r²SCAN+rVV10 gives HgPbNa₂Cl₆ in R3, #146 a mean Bader basin volume (Na) of 9.1 Å³, a mean Bader basin volume (Pb) of 24.4 Å³, a mean Bader basin volume (Hg) of 20.3 Å³ and a mean Bader basin volume (Cl) of 32.8 Å³.
r²SCAN+rVV10 predicts that hexagonal BaBr₂ has a mean Bader basin volume (Ba) of 26.9 Å³ and a mean Bader basin volume (Br) of 36.6 Å³.
DFT (r2SCAN) predicts that Ac₄O₈PCl in Pmn2₁, #31 has a mean Bader basin volume (Ac) of 22.9 Å³, a mean Bader basin volume (P) of 2.8 Å³, a mean Bader basin volume (O) of 15.4 Å³ and a mean Bader basin volume (Cl) of 33.0 Å³.
DFT (r2SCAN) gives Hg₂NaO₂Br in P6₂22, #180 a mean Bader basin volume (Na) of 9.3 Å³, a mean Bader basin volume (Hg) of 23.3 Å³, a mean Bader basin volume (O) of 15.6 Å³ and a mean Bader basin volume (Br) of 36.1 Å³.
DFT (r2SCAN) predicts that In₅RhDy in P4/mmm, #123 has a mean Bader basin volume (Dy) of 18.1 Å³, a mean Bader basin volume (Rh) of 21.3 Å³ and a mean Bader basin volume (In) of 23.9 Å³.
DFT (r2SCAN) predicts that Ag₄HfSc₅ in P4/mmm, #123 has a mean Bader basin volume (Sc) of 12.5 Å³, a mean Bader basin volume (Hf) of 32.9 Å³ and a mean Bader basin volume (Ag) of 27.5 Å³.
r²SCAN+rVV10 gives TaP2NCl12 in C2/c a mean Bader basin volume (Ta) of 10.7 Å³, a mean Bader basin volume (P) of 5.0 Å³, a mean Bader basin volume (N) of 17.7 Å³ and a mean Bader basin volume (Cl) of 30.7 Å³.
r²SCAN+U gives PuKO₃Cl in Cmcm, #63 a mean Bader basin volume (K) of 20.3 Å³, a mean Bader basin volume (Pu) of 14.9 Å³, a mean Bader basin volume (O) of 15.8 Å³ and a mean Bader basin volume (Cl) of 33.9 Å³.
DFT (r2SCAN) predicts that Heusler Ni2TiGa in Fm-3m has a mean Bader basin volume (Ni) of 13.5 Å³, a mean Bader basin volume (Ti) of 9.4 Å³ and a mean Bader basin volume (Ga) of 13.2 Å³.
DFT (r2SCAN) predicts that MoSc₄Si₃ in I4/mcm, #140 has a mean Bader basin volume (Sc) of 11.6 Å³, a mean Bader basin volume (Mo) of 19.5 Å³ and a mean Bader basin volume (Si) of 25.5 Å³.
DFT (r2SCAN) gives Rh₇ScCa₂As₃ in I4̄m2, #119 a mean Bader basin volume (Ca) of 12.9 Å³, a mean Bader basin volume (Sc) of 9.6 Å³, a mean Bader basin volume (Rh) of 19.2 Å³ and a mean Bader basin volume (As) of 18.3 Å³.
DFT (r2SCAN) predicts that NiZr₂Sc in Cmcm, #63 has a mean Bader basin volume (Sc) of 12.9 Å³, a mean Bader basin volume (Zr) of 22.2 Å³ and a mean Bader basin volume (Ni) of 22.2 Å³.
DFT (r2SCAN) predicts that CdLi₂P₄O₁₂ in Pnma, #62 has a mean Bader basin volume (Li) of 3.5 Å³, a mean Bader basin volume (Cd) of 14.2 Å³, a mean Bader basin volume (P) of 2.9 Å³ and a mean Bader basin volume (O) of 16.2 Å³.
r²SCAN+rVV10 gives RbTlSnS3 in Cmcm a mean Bader basin volume (Rb) of 27.3 Å³, a mean Bader basin volume (Tl) of 28.3 Å³, a mean Bader basin volume (Sn) of 18.6 Å³ and a mean Bader basin volume (S) of 32.4 Å³.
DFT (r2SCAN) gives Ca2Rh4PtSb3 in P-4m2 a mean Bader basin volume (Ca) of 14.0 Å³, a mean Bader basin volume (Rh) of 21.2 Å³, a mean Bader basin volume (Pt) of 22.3 Å³ and a mean Bader basin volume (Sb) of 22.8 Å³.
r²SCAN+rVV10 gives Na₂Cs₃I₃Cl₂ in I4/mmm, #139 a mean Bader basin volume (Cs) of 42.0 Å³, a mean Bader basin volume (Na) of 9.6 Å³, a mean Bader basin volume (I) of 62.1 Å³ and a mean Bader basin volume (Cl) of 39.4 Å³.